Calculations on MoSi₂ (molybdenum disilicide) (space group I4/mmm) (C11b, (100) biaxial tension, in-plane ε_1 = ε_2, out-of-plane σ_3 = 0) with r2SCAN (remark: past the first instability in r2SCAN) yield a separation of the molybdenum–silicon neighbours most extended by the load when biaxially strained by 10% of 2.941 Å, a separation of the molybdenum–silicon neighbours most extended by the load when biaxially strained by 12% of 3.018 Å, a separation of the molybdenum–silicon neighbours most extended by the load when biaxially strained by 13% of 3.059 Å, a separation of the molybdenum–silicon neighbours most extended by the load when biaxially strained by 13.5% of 3.077 Å and a separation of the molybdenum–silicon neighbours most extended by the load when biaxially strained by 14% of 3.103 Å.